compound  space group  case  method  remark  result
ZrGa2  Cmmm  (010) surface, ending in Ga over Zr  DFT-r2SCAN  -  work function Φ 3.91 eV
zinc-blende CdS  F-43m  interstitial Fe  DFT-HSE06  further charges may be stable  E_ZPL (hole capture, initial charge +1) 1.77 eV; lattice relaxation energy for hole capture by the +1 charge state 0.94 eV; mean phonon energy of the q → q + 1 hole-capture transition with q = +1 22 meV; lower bound to the Huang-Rhys S factor for hole capture at a centre in charge state +1 43.9; classical hole capture barrier (q = +1) 0.18 eV; peak emission energy Eem for hole capture at charge +1 (if radiative) 0.83 eV
calcium indium sulfide  Cccm, #66  Ni_In defect, at the allowed chemical potentials that minimize its formation energy  r²SCAN with HSE06 band edges  -  formation energy (EF = Eg/2) 0.82 eV
GaPtY  Pnma, #62  (0 0 1) surface plane, outermost layer Y, subsurface Pt  DFT-r2SCAN  -  E_surf 1.61 J m-2
antimony thiophosphate  P-1, #2  S_i defect  r²SCAN+rVV10 with HSE06 band edges  -  number of unpaired spins in charge state +2 0.00; number of unpaired spins in charge state +1 1; number of unpaired spins in charge state 0 0.00; number of unpaired spins in charge state -2 0.00
Cu2InGaTe2Se2  C2  Se on Te's site, in the growth that favours it most  r²SCAN+rVV10 with HSE06 band edges  -  formation energy E_f of the defect with charge 0 for a Fermi level at the top of the valence band -0.05 eV
kesterite SnBeCu2Se4  -  H_i defect, at the allowed chemical potentials that minimize its formation energy  r²SCAN with HSE06 band edges  -  formation energy (EF = Eg/2) 1.68 eV
Ag2Ca3Sr2  C2/m, #12  (1 0 0) surface plane, outermost layer a half-occupied layer of Ca, subsurface Ca and SrAg  DFT-r2SCAN  -  work function Φ 2.77 eV